Compound  Space group  System  Method  Remark  Mean electron effective mass [electron masses]
B5PAs3Sb  R3m  +1% biaxial strain in the (0001) plane, other dimensions held  TASK  -  0.31
CsKTeSe  P3m1  +2.4% strain applied along the [11-20] axis  DFT (LDA)  doubtful: it relaxed to a cell whose proportions differ from the given one's by over 8%  0.21
SrCaLa4O8  Amm2  -  DFT (r2SCAN)  -  0.91
Sc3GaAl2N6  Cm  -0.8% strain applied along the [001] axis  SCAN  -  0.78
Se  C2/c  -  r2SCAN+D3(BJ)  doubtful: it relaxed to a cell whose proportions differ from the given one's by over 8%  0.36
KAlTe2  P42/m  -3% biaxial strain in the (001) plane  hybrid DFT (HSE06)  -  0.68
TiSnPt2S8  C2/m  +0.8% uniaxial strain along [001]  GFN1-xTB (tight binding)  doubtful  0.95
hexagonal perovskite BaNiO3  -  biaxially strained by -1% in the (0001) plane  hybrid DFT (HSE06)  doubtful  1.29
GeClBr  C2/m  under 4 GPa  r2SCAN+rVV10  -  0.42
ordered In0.4Ga0.6P  Imm2  (100) in-plane biaxial strain of +1.6%, no out-of-plane cell relaxation  hybrid DFT (HSE06)  -  0.10
CsHI2  I4/mcm  -  OFR2  -  0.70
InGa7Se7S  P3m1  -  DFT (LDA)  -  0.11
C4H11NO2Se  Pmn2_1  cell parameters taken from C4H11NO2S  r2SCAN+D3(BJ)  -  1.02
C18H10S4  P-1  at 8 GPa  rVV10  -  0.54
SnO  Pmn2_1  biaxially strained by -1% in the (100) plane  r2SCAN+rVV10  -  0.33
Cd2Sn3ZnO6  P4mm  -  DFT (r2SCAN)  -  0.35